We ran r²SCAN+D3(BJ) on a 2D form of TaS2 (tantalum disulfide) (2L, parallel, top-layer S over bottom-layer Ta) and found that its calculated bandgap is 0.00 eV. When a 2D form of SnSSe (two monolayers stacked with a 180° twist, selenium above selenium) is calculated with PBE0@PBE, the calculated bandgap is 2.20 eV. We ran PBE0@PBE on AlInGa4P6 in P3m1 (superlattice with 1/1 periodicity) and found that its calculated bandgap is 2.55 eV. When TaNbN2 in Pmma is calculated with PBEsol, the calculated bandgap is 0.00 eV. We ran PBE0 on TiSnSe2S2 in P3m1 (superlattice with 2/2 periodicity) and found that its calculated bandgap is 1.44 eV. We ran HSE06 on ZnSnSb2 (zinc tin antimonide) in I-42d and found that its calculated bandgap is 0.50 eV. In the lab, it shows a band gap of 0.4 eV (chalcopyrite, 298 K). We ran r2SCAN on PdFePtNi in Pmmm and found that its calculated bandgap is 0.00 eV. When Cs2Ca2Br3Cl3 in P-6m2 (1 + 1 superlattice) is calculated with PBE, the calculated bandgap is 4.40 eV. When AgNi2In in P4/mmm is calculated with PBEsol, the calculated bandgap is 0.00 eV. We ran PBEsol on AgPtCuAl in P4/mmm (superlattice with 1/1 periodicity) and found that its calculated bandgap is 0.00 eV. We ran GW (G0W0 from PBEsol) on Ga2AlAs3 in P3m1 and found that its calculated bandgap is 1.40 eV. We ran LDA+SOC on a sheet of BSb and found that its calculated bandgap is 0.29 eV.